DFT results

Task: estimate the PBEsol ΔSCF on r²SCAN+rVV10 geometries result for a surface Hf atom (bonded to 6 O, and to C of the adsorbate; 1.6 Å below the adsorbate-free surface's top heavy atom) beside intact adsorbed pyrrole on hydroxylated monoclinic HfO2(-111), with 2.3 terminal OH and 2.3 bridging OH per nm² (coverage 0.76 per nm²) (remark: its lab check passed, but had no case like this; its calibration, in a metal, may not carry over; less sure for a transition metal in a compound).
Answer: core-level Hf 4f7/2 binding energy (from the vacuum level of the adsorbate-free surface, calibrated to one measured line) 21.14 eV

Task: estimate the PBEsol ΔSCF on r²SCAN+rVV10 geometries result for a Hf atom (in a molecule with no bond to the surface; bonded to 4 N) of intact adsorbed Hf(NEt2)4 on SiO2(101) (α-cristobalite, single SiOH: 4.9 nm⁻²) (θ = 0.61 nm⁻²) (remark: its lab check passed, but had no case like this; its calibration, in a metal, may not carry over; at best metastable, as a reacted form is lower; less sure for a transition metal in a compound).
Answer: core-level Hf 4f7/2 binding energy (from the vacuum level of the adsorbate-free surface, calibrated to one measured line) 20.35 eV